Calculated properties

crystal	symmetry	theory	result
ilmenite AgSbO3	R-3	DFT-r2SCAN	electrons per atom (filled shells, O 2p) 5.0; band centre from the valence band top (filled shells, O 2p) -3.57 eV
triclinic TaIn₃O₇	P1̄, No. 2	DFT-r2SCAN	electrons per atom (filled shells, In 5s) 0.6; band centre from the valence band top (filled shells, In 5s) -4.73 eV; electrons per atom (filled shells, In 5p) 0.7; band centre from the valence band top (filled shells, In 5p) -3.07 eV; electrons per atom (filled shells, Ta 5d) 2.3; band centre from the valence band top (filled shells, Ta 5d) -3.87 eV
monoclinic IrLa₄NSe₂	P2/m, No. 10	r2SCAN+rVV10	electrons per atom (filled shells, N 2p) 4.0; band centre from the Fermi level (filled shells, N 2p) -2.69 eV; electrons per atom (filled shells, Se 4p) 4.5; band centre from the Fermi level (filled shells, Se 4p) -3.74 eV
orthorhombic PtY₂	Pnma, No. 62	DFT-r2SCAN	electrons per atom (filled shells, Y 4d) 2.0; band centre from the Fermi level (filled shells, Y 4d) -1.94 eV; electrons per atom (filled shells, Pt 5d) 8.9; band centre from the Fermi level (filled shells, Pt 5d) -3.56 eV
monoclinic Pu₂BiTl₃S₆	C2/m, No. 12	r2SCAN+rVV10	electrons per atom (filled shells, Tl 6s) 1.9; band centre from the valence band top (filled shells, Tl 6s) -4.82 eV; electrons per atom (filled shells, Tl 6p) 0.9; electrons per atom (filled shells, Bi 6s) 1.9; band centre from the valence band top (filled shells, Bi 6s) -10.43 eV; electrons per atom (filled shells, Bi 6p) 2.1
monoclinic IrNi₂Sc₈	C2/m, No. 12	DFT-r2SCAN	electrons per atom (filled shells, Sc 3d) 1.9; band centre from the Fermi level (filled shells, Sc 3d) -1.43 eV; electrons per atom (filled shells, Ni 3d) 8.8; band centre from the Fermi level (filled shells, Ni 3d) -2.04 eV; electrons per atom (filled shells, Ir 5d) 8.1; band centre from the Fermi level (filled shells, Ir 5d) -3.02 eV
hexagonal Sn₂Ga₃RuSc₃	P6̄2m, No. 189	DFT-r2SCAN	electrons per atom (filled shells, Sc 3d) 1.8; band centre from the Fermi level (filled shells, Sc 3d) -1.93 eV; electrons per atom (filled shells, Ru 4d) 7.5; band centre from the Fermi level (filled shells, Ru 4d) -2.08 eV; electrons per atom (filled shells, Ga 4s) 1.1; band centre from the Fermi level (filled shells, Ga 4s) -6.80 eV
rhombohedral Al₈Eu₃La	R3m, No. 160	DFT-r2SCAN	electrons per atom (filled shells, La 5d) 2.4; band centre from the Fermi level (filled shells, La 5d) -2.01 eV; electrons per atom (filled shells, La 4f) 0.2; band centre from the Fermi level (filled shells, La 4f) -1.18 eV; electrons per atom (filled shells, Eu 5d) 1.9; band centre from the Fermi level (filled shells, Eu 5d) -2.33 eV
triclinic MgMnVP₂O₈F₂	P1, No. 1	r2SCAN+U	electrons per atom (filled shells, Mn 3d) 5.1; band centre from the valence band top (filled shells, Mn 3d) -2.30 eV; electrons per atom (filled shells, V 3d) 2.8; band centre from the valence band top (filled shells, V 3d) -4.40 eV; electrons per atom (filled shells, P 3p) 1.0; band centre from the valence band top (filled shells, P 3p) -6.71 eV
K2Mn3(SO4)3(OH)2·2H2O	Cmc21	r2SCAN+U	electrons per atom (filled shells, S 3p) 1.2; band centre from the valence band top (filled shells, S 3p) -7.49 eV; electrons per atom (filled shells, O 2p) 5.0; band centre from the valence band top (filled shells, O 2p) -4.36 eV
hexagonal Rb₂GeF₆	P6₃mc, No. 186	DFT-r2SCAN	electrons per atom (filled shells, F 2p) 5.6; band centre from the valence band top (filled shells, F 2p) -1.22 eV
C16H20O2P2	P21/c	r2SCAN+rVV10	electrons per atom (filled shells, C 2p) 2.8; band centre from the valence band top (filled shells, C 2p) -5.04 eV; electrons per atom (filled shells, H 1s) 0.6; band centre from the valence band top (filled shells, H 1s) -5.01 eV; electrons per atom (filled shells, P 3p) 3.0; band centre from the valence band top (filled shells, P 3p) -2.24 eV
orthorhombic Au₂Na₄SbAs	Amm2, No. 38	DFT-r2SCAN	electrons per atom (filled shells, As 4s) 1.8; band centre from the valence band top (filled shells, As 4s) -10.30 eV; electrons per atom (filled shells, As 4p) 4.3; band centre from the valence band top (filled shells, As 4p) -1.97 eV
monoclinic Au₃Sr₆P	P2₁/c, No. 14	DFT-r2SCAN	electrons per atom (filled shells, Au 5d) 9.9; band centre from the Fermi level (filled shells, Au 5d) -4.52 eV; electrons per atom (filled shells, P 3p) 5.0; band centre from the Fermi level (filled shells, P 3p) -2.09 eV
rhombohedral Ga₂Cu₉Sc	R3̄m, No. 166	DFT-r2SCAN	electrons per atom (filled shells, Sc 3d) 1.9; band centre from the Fermi level (filled shells, Sc 3d) -2.37 eV; electrons per atom (filled shells, Cu 3d) 9.7; band centre from the Fermi level (filled shells, Cu 3d) -3.23 eV; electrons per atom (filled shells, Ga 4s) 1.4; band centre from the Fermi level (filled shells, Ga 4s) -6.13 eV
orthorhombic RhCrO₄	Cmmm, No. 65	r2SCAN+U	electrons per atom (filled shells, Cr 3d) 4.0; band centre from the Fermi level (filled shells, Cr 3d) -3.20 eV; electrons per atom (filled shells, Rh 4d) 6.9; band centre from the Fermi level (filled shells, Rh 4d) -3.50 eV; electrons per atom (filled shells, O 2p) 4.8; band centre from the Fermi level (filled shells, O 2p) -4.05 eV